DFT results

compound & case & method & remark & log10 of the gas-surface reaction rate per open site in s⁻¹ at 1 Torr and 25 °C, gas phase as the initial state & log10 of the gas-surface reaction rate per open site in s⁻¹ at 1 Torr and 250 °C, gas phase as the initial state & log10 of the gas-surface reaction rate per open site in s⁻¹ at 1 Torr and 600 °C, gas phase as the initial state & base-10 logarithm of the forward rate constant in s⁻¹ at 25 °C, with the adsorbed state as the initial state & base-10 logarithm of the forward rate constant in s⁻¹ at 250 °C, with the adsorbed state as the initial state \\
\hline
Si(100)(2×1)-H, one H atop each dimer atom & etch step (*Si)2(*SiH)SiH + Cl2(g) → (*Si)2SiHCl + *SiHCl (Cl2 breaking the Si-Si dimer bond), 1.18 nm² surface cell & transition-state theory on HSE06-D3(BJ)//r2SCAN+rVV10 with a ωB97M-V cluster correction & r2SCAN+rVV10 missed its lab check on barriers; a lower path may exist & -8.5 & -3.6 & -0.8 & -2.0 & 4.0 \\